Compound, Space group, System, Theory, Remark, Result
In₂Au₄SbBi, I4/mmm, -, HSE06, -, density of states within about 0.4 eV of the Fermi level 0.337 states/eV per atom
AuAlS₂, P2/c, "(010) facet, 7.1 Å slab", r2SCAN, -, surface energy 0.18 J/m2
Al2SiSe, I-42d, -, PBEsol, -, electron effective mass 0.35 m_e
Cd6S5Se, Cm, "neutral S vacancy (site 4 of 5), 24-atom cell", r2SCAN, -, computed widest gap near the Fermi level 1.738 eV; computed gap between filled and empty levels 1.738 eV
KAg2PSe4, I-42m, "(100) surface, 13.7 Å film", r²SCAN+rVV10, -, computed smallest direct gap 1.083 eV
PtGeS₂Se, C2/m, "P_S (2-fold site), 8.33% P doping", r²SCAN+rVV10, -, lattice constant a 14.39 Å; lattice constant b 3.535 Å; lattice constant c 9.411 Å; mean distance from the doped site to its 2 nearest neighbours 2.318 Å; change in volume per atom -0.160 %
SrZrTeO6, P312, "neutral Li interstitial, 27-atom cell, from the pure elements", rSCAN, doubtful: it includes the strain energy of another functional's geometry, formation energy -1.30 eV
In₃NP₂, Cmc2₁, -, MACE-MPA-0 (machine-learned potential), -, volume 22.3 Å³/atom
Ni2CuAl4, R3m, "neutral Al vacancy (site 1 of 4), 28-atom cell, from the pure elements", LDA, doubtful: it includes the strain energy of another functional's geometry, formation energy 1.91 eV
Ni₃AgAl₂, P4/mmm, -, r2SCAN, -, volume 12.4 Å³/atom
LaAuCu₂, R3m, "(112̄0) facet, 4.3 Å slab", HSE06, -, work function 3.79 eV
Zr3PdAl3Ge2, P31m, -, MS2, -, density of states within about 0.4 eV of the Fermi level 0.639 states/eV per atom
BaSi₇P₁₀, P1, "Ge_P (site 3 of 10), 1 in every 20 substituted", SOGGA, "doubtful: the moment doesn't fit the electron count, so bands are partly filled on this k-mesh", net spin moment of the cell 0.857 μB; largest spin moment on one atom 0.200 μB
Mo₂As₂P, Cm, -, PET-OMat-S (machine-learned potential), -, shear modulus (Hill average) 69.22 GPa; Young's modulus (Hill average) 170.6 GPa; highest zone-centre vibration of the computed cell 377.8 cm⁻¹; energy of mixing from Mo2P3 and Mo2As3 in the C2/m structure 7.464 meV/atom; Poisson's ratio (Hill average) 0.232; longitudinal speed of sound in a polycrystal 5.223 km/s
PdPt₅NiSn, Pmmm, -, SOGGA, "doubtful: the average over energy may be far from the value at the Fermi level itself, and can even change the other way", density of states within about 0.4 eV of the Fermi level 1.204 states/eV per atom
La2Pd3AgP4, C222, "Pt substituting for Pd (4-fold site), 1 in 9", r2SCAN, -, density of states within about 0.4 eV of the Fermi level 0.324 states/eV per atom